crystal of BP with beryllium doping of 10^19.6 per cm³, thermally annealed at 600 °C following 1050 °C growth at anion share 0.5 under hydrogen at 10^−1 bar | VASP (PBEsol with hybrid band edges) | log10 p (cm^-3) 19.59 | EA − EV 0.0792 eV | supersaturation in energy terms 0.447 eV
CdTe:Li ([Li] = 10^17.75 cm⁻³, growth temperature 1000 °C, anion share 0.2) | Our DFT code (r2SCAN) | log10 p (cm^-3) 17.83 | log10 concentration at the solubility limit (at./cm³) 21.39 | supersaturation in energy terms -0.883 eV
4H-SiC co-doped with Al (10^20.1 cm⁻³) and Sn (10^19.6 cm⁻³) and grown at 2000 °C with an anion share of 0 | Our DFT code (r2SCAN) | log10 p (cm^-3) 19.57 | EA − EV 0.160 eV | supersaturation in energy terms 1.66 eV
ZnTe with a MgTe content of 20% and phosphorus doping of 10^17.9 cm⁻³, for a growth temperature of 850 °C and an anion share of 0.55 | Our DFT code (r2SCAN) | log10 p (cm^-3) 17.81 | log10 concentration at the solubility limit (at./cm³) 19.59 | supersaturation in energy terms -0.720 eV
GaSb incorporating 45% GaAs and 10^17.8 zinc atoms per cm³, grown at 700 °C with anion share 0.7 under a hydrogen pressure of 10^−1 bar and subsequently heat-treated at 450 °C | VASP (PBEsol with hybrid band edges) | log10 p (cm^-3) 17.75 | log10 of the number of compensating elementary charges per cm³ 14.96 | supersaturation in energy terms -1.01 eV
as-grown Ge:Ga (Ga concentration 10^18 cm⁻³, growth at 800 °C) | VASP (PBEsol with hybrid band edges) | log10 p (cm^-3) 18.00 | EA − EV 0.00817 eV | log10 concentration at the solubility limit (at./cm³) 20.58 | supersaturation in energy terms -1.09 eV
as-grown Si:Ga (Ga concentration 10^18.8 cm⁻³, growth at 950 °C) | VASP (PBEsol with hybrid band edges) | log10 p (cm^-3) 18.71 | log10 of the number of compensating elementary charges per cm³ 12.44
MoTe₂:Nb ([Nb] = 10^19.7 cm⁻³, growth temperature 800 °C, anion share 1) | VASP (PBEsol with hybrid band edges) | log10 p (cm^-3) 19.10 | EA − EV 0.110 eV | supersaturation in energy terms -0.317 eV